We ran transition-state theory on r2SCAN+rVV10 on tricarbonyl(trimethylenemethane)ruthenium adsorbed on a full inhibitor layer of octylphosphonic acid (bound by OctPO3H2 → PC8H18O3* + ½ H2; 5.0 per nm²), less one molecule per cell, on clean TiN(100) (1.78 nm² surface unit cell) (remark: not checked against measurements; its electronic state is in doubt; with estimated vibrations) and found that its log10 k_des (k_des in s⁻¹) for desorption of the intact molecule at 150 °C is 12.4.